Task: estimate the rev-vdW-DF2 result for the band of the Si-O stretch of O bonded to Mo and Si (mixed with the Mo-O stretch of O bonded to Mo and Si; one mode per cell) at the reacting site after the step MoO2Cl2 → MoO2Cl* + Cl* on bare buckled-dimer Si(100)-p(2×2) surface (slab model with a cell area of 1.2 nm²) (remark: the product may have lower forms).
Answer: wave number (harmonic) 730 cm^-1

Q: What does DFT-PBEsol give for the band of the skeletal bend at N bonded to two C and Hf (mixed with the Hf-N stretch of N bonded to two C and Hf; rock of CH3 bonded to N; one mode per cell) at the reacting site after the step O-H* + HfCp(NMe2)3 → O-Hf(C5H5)(NMe2)2* + HNMe2 on Q³ α-cristobalite SiO2(101) surface (4.9 SiOH nm⁻²) (slab model with a cell area of 1.6 nm²) (remark: such values missed their lab check in r2SCAN+rVV10; the product may have lower forms)?
A: The wave number (harmonic) is 462 cm^-1.